DFT results

θ-CuAl2 (211) twin boundary with Zn replacing Al (1.36 solutes per nm² of boundary) was studied in LAK + Landauer transport (remark: the same calculation in r2SCAN missed its lab check on pure metals' clean boundaries; may include another fault beside the boundary; may not be converged), where its excess specific resistance relative to the clean boundary equals 0.036 fΩ m², its area-normalized resistance equals 0.984 fΩ m², its average reflection probability R equals 47.8 % and its ballistic Landauer conductance per unit area equals 0.4861 ×10¹⁵ S/m². the reaction SiHCl3* → SiHCl2* + Cl* on Ni/Si-terminated NiSi(111) precovered with 1.3 iPr-amd per nm² (1.54 nm² cell, iPr-amd: N,N'-diisopropylacetamidinate) was studied in harmonic transition-state theory on RPBE//rev-vdW-DF2 (remark: a lower path, on which other bonds change too, may exist; the reactant is unbound in this method, so this means little), where its log10 of the forward rate coefficient in s⁻¹ at 200 °C equals -5.2, its log10 of the forward rate coefficient in s⁻¹ at 300 °C equals -2.1 and its log10 of the forward rate coefficient in s⁻¹ at 400 °C equals 0.1. Within r²SCAN, an In atom (bonded to 6 O; 3.94 Å from the defect) at an O vacancy with one H 3.6 Å away (charge -1; as H on metal; the missing O was bonded to 1 In and 2 Ga; the metals nearest to the vacant site are In at 1.5 Å, Ga at 1.7 Å, In at 2.5 Å, Ga at 3.0 Å and Ga at 3.3 Å) in amorphous indium gallium oxide with an atomic In:Ga ratio of 1:2 (remark: not checked against measurements; a learned potential made the glass; metals trap two of the electrons, and in HSE06 such forms are almost never as stable as charge +1; without the cell's charged background, about 0.2 eV higher per unit of positive charge; with the core hole its sign may differ) is found to have an initial-state chemical shift of the In 1s binding energy from its mean in the defect-free film of -0.13 eV and an initial-state ΔBE(In 1s) vs. the same atom without the defect of -0.06 eV. Within r2SCAN-D4/SMD//B3LYP-D4, the aqueous cleavage of the Si-O bond of Si(OH)F2-OSiH3 (a cluster model of SiO2) by HF (4 further explicit waters, etchant at 1 mol/L, associative path) (remark: this method missed its lab check; the change with temperature is unreliable) is found to have a log10 of the Eyring rate constant per bond (s⁻¹) at 80 °C and 1 M etchant of 6.5. The removal of one surface atom as NH3(g) on GaN(10-10) with one NH2 on each top Ga and one H on each top N, after adsorption of 2.0 HF per nm² (simulation cell with a 0.99 nm² cross-section parallel to the surface) was studied in RPBE//r2SCAN+rVV10 (remark: not checked against measurements; an upper bound), where its E_removal (easiest site found, any ligands from the surface) equals 0.14 eV. The etch step (*N)SiF3 + HF(g) → *NH + SiF4(g) (HF breaking the last Si-N back bond, with a neighbouring group of the surface as the proton's relay; once the site has reacted with 2 HF) on β-Si3N4(0001) (OH: 6.0 nm⁻², NH: 6.0 nm⁻²) (computational cell spanning 1.50 nm² in the surface plane) was studied in transition-state theory on HSE06-D3(BJ)//r2SCAN+rVV10 (remark: r2SCAN+rVV10 missed its lab check on barriers; a lower path may exist; the surface is metastable, as it has a lower form), where its base-10 logarithm of the reaction rate in s⁻¹ per unoccupied site, starting from the gaseous reactant at 1 Torr and 25 °C equals -24.5, its base-10 logarithm of the reaction rate in s⁻¹ per unoccupied site, starting from the gaseous reactant at 1 Torr and 250 °C equals -13.1, its base-10 logarithm of the reaction rate in s⁻¹ per unoccupied site, starting from the gaseous reactant at 1 Torr and 600 °C equals -7.0, its decadic logarithm of the barrier-crossing rate constant in s⁻¹ from the adsorbed state at 25 °C equals -23.5, its decadic logarithm of the barrier-crossing rate constant in s⁻¹ from the adsorbed state at 250 °C equals -8.3 and its decadic logarithm of the barrier-crossing rate constant in s⁻¹ from the adsorbed state at 600 °C equals -0.2. An H atom (neighbours Zn at 1.62 Å (which has 3 O), In at 1.90 Å (5 O); nearest O at 2.72 and 2.77 Å) at an O vacancy holding one H (charge +1; as H on metal; the missing O was bonded to 2 In and 1 Zn; nearest metals Zn at 1.9 Å, In at 2.2 Å, In at 2.6 Å, Zn at 2.7 Å and In at 3.3 Å) in amorphous indium zinc oxide with an atomic In:Zn ratio of 5:1 was studied in LAK on r2SCAN geometries (remark: such values missed their lab check, which had only other elements; a learned potential made the glass; includes a lasting rearrangement of the glass), where its ²H C_Q equals 0.070 MHz and its electric field gradient asymmetry parameter equals 0.35. A Cl atom (in AlCl2; bonded to Al, and to Ti of the surface; one of 2 alike) of the adsorbed product of the step AlCl3 → AlCl2* + Cl* on bare, unpassivated (100) TiN (0.86 nm⁻² coverage) was studied in RPBE ΔSCF on r2SCAN+rVV10 geometries (remark: not checked against measurements; the product may have lower forms), where its Cl 2p3/2 binding energy shift relative to Cl bonded to Al in gas-phase AlCl3 (work function of the adsorbate-free surface added) equals -4.29 eV. Within r2SCAN+rVV10, a (0001) slab in vacuum with 7 cation layers cleaved from bulk wurtzite ZnO (space group P6_3mc) (2×2 cell, with 2 × (OH⁻ added on the positive face and H⁺ added on the negative face), doped with 1 In for Zn and 1 N for O per 36 Å² cell, dopants in the outermost cation layer at the polarization's positive face) (remark: not checked against measurements; sensitive to the arrangement of H; the k-mesh can miss a band edge) is found to have an ionization potential E_vac − E_VBM at the positively polarized surface of 5.40 eV, an ionisation potential at the negatively polarised face of 4.45 eV, a χ (P⁺ surface) of 4.38 eV, a χ (P⁻ surface) of 3.43 eV and a theoretical energy gap (counting any surface states) of 1.0 eV. Within RPBE, Cu diffusion along the Σ5(310)[001] STGB in fcc Al (remark: the same calculation in r2SCAN missed its lab check) is found to have an Em of the Cu–vacancy complex on Al sites, ∥ [001] of 0.61 eV, an Em of the Cu–vacancy complex on Al sites, ∥ [1-30] of 0.74 eV, a Cu interstitial(cy) migration barrier along [001] of 0.54 eV and a Cu interstitial(cy) migration barrier along [1-30] of 1.12 eV. The ligand transfer F* + Ga(CH3)3 → CH3* + GaF(CH3)2, which hands CH3 to a top Sc atom (originally bonded to 5 F) on fivefold site of ScF3(100) (simulation cell with a 1.62 nm² cross-section parallel to the surface) was studied in r2SCAN+rVV10 (remark: this method missed its lab check on barriers; a lower path may exist), where its activation energy Ea, referenced to the adsorbed state equals 1.15 eV, its energy of the TS referenced to the separated reactants equals -0.29 eV, its reverse barrier from the adsorbed products equals 0.15 eV and its overall activation barrier including product desorption (maximum energy increase from any state to a subsequent one) equals 2.85 eV. An Al atom (bonded to 4 O at 1.71 to 1.80 Å; 1.8 Å from the defect's centre; 1.8 Å into the amorphous Al2O3 from the interface) at an O vacancy (charge 0; at the interface) in a stack of Al2O3 on cation-terminated In0.5Ga0.5As(001) was studied in HSE (remark: one small model of the interface; the alloy is an ordered stand-in; includes a wider rearrangement of the stack; its carriers may lie in a trap of the stack's own; atoms move off their sites), where its net charge on Al from ground-state IAO population analysis equals 1.35 e.